First-principles data

monoclinic Cd1 Mg3 Te6 Zn2 (No. 8)
functional: WC
remark: doubtful: it includes the strain energy of another functional's geometry
energy of mixing from CdZn5Te6 and CdMg5Te6 in the Cm structure: 16.05 meV/atom

monoclinic C3N2H4I (No. 12), atomically thin sheet, 2 monolayers
functional: r²SCAN+D3(BJ)
ionization energy: 5.8 eV

Ta2TiVFe2 (C2/m)
functional: r2SCAN meta-GGA
bulk modulus: 223 GPa

rhombohedral K1 Rh1 Te2 (No. 166), lead substitutional on rhodium (PbRh), 1/7 substitution
functional: MVS
calculated gap between filled and empty levels: 0.000 eV

Th3P4-type La3Se4, phosphorus substitutional on selenium (PSe), P doping level: 12.5%
functional: r²SCAN-L
density of states within about 0.4 eV of the Fermi level: 0.634 states/eV per atom

tetragonal Co1 Pt1 W2 (No. 139), (100) face, 9.4 Å thick film
functional: EV93
density of states within about 0.2 eV of the Fermi level: 0.925 states/eV per atom

orthorhombic Ge1 Si7 (No. 31), neutral germanium vacancy defect (VGe), Si-rich environment, 32 atoms per supercell
functional: SevenNet-0 (machine-learned potential)
formation energy: 1.7 eV

KAg2PSe4 (I-42m), (100) surface, 3.4 Å film
functional: HSE06 hybrid DFT
calculated smallest direct gap: 2.975 eV

MnNi3Zn2 (P-3m1), (10-10) surface, 10.4 Å film
functional: DFT (PBEsol)
magnetic moment: 0.7 μB per atom

beta-Ti3Au (Pm-3n), Zr substituting for Au, 12.5% Zr
functional: TASK
density of states within about 0.4 eV of the Fermi level: 1.032 states/eV per atom

tetragonal Cl4 Th1 (No. 88), (001) face, 12.8 Å thick film
functional: DFT (PBEsol)
surface energy: 0.3 J/m²

monoclinic Bi1 In1 O4 (No. 13), zinc substitutional on indium (ZnIn), 1/4 substitution
functional: HSE06 hybrid DFT
calculated widest gap near the Fermi level: 0.940 eV
calculated gap between filled and empty levels: 0.940 eV
net spin moment of the cell: 1 μB
largest spin moment on one atom: 0.439 μB